Simulation summary

Formula & Space group & System & Method & Atomic volume [A^3/atom] \\
\hline
cubic CeZrNi₄ & F-43m & under biaxial strain of -1% in the (001) plane & DFT-PBEsol & 14.0 \\